Calculated properties

compound, system, functional, remark, result
a-Al2O3/a-In3GaZn2O8 interface with a nearby oxygen vacancy, "at a depth of 5.2 Å in amorphous In3GaZn2O8 from interface 2, with 2 In and 2 Zn nearest neighbors", HSE06, one site in one model; a metastable level; the glass itself may hold the carrier; this method missed its lab check; includes rebonding, vertical level above valence band of amorphous In3GaZn2O8 (charge +1 to 0) 2.65 eV; relaxation energy after the vertical transition (charge +1 to 0) 0.83 eV; vertical level above valence band of amorphous In3GaZn2O8 (charge 0 to +1) 0.73 eV; relaxation energy after the vertical transition (charge 0 to +1) 1.10 eV; mass-weighted displacement ΔQ between the charge states (+1/0) 8.2 amu^½ Å
interstitial O near the interface of amorphous HfO2 on amorphous In3GaZn2O8, "1.8 Å into the amorphous In3GaZn2O8 from interface 1, bonded to 1 Hf + 1 In + 1 O at charge +2, bonded to 2 Hf + 1 Zn at charge -2", HSE06, one site in one model; the glass itself may hold the carrier; its depth differs with its charge; this method missed its lab check; includes rebonding, vertical level above valence band of amorphous In3GaZn2O8 (charge +1 to 0) 2.40 eV; relaxation energy after the vertical transition (charge +1 to 0) 2.14 eV; mass-weighted displacement ΔQ between the charge states (+1/0) 18.2 amu^½ Å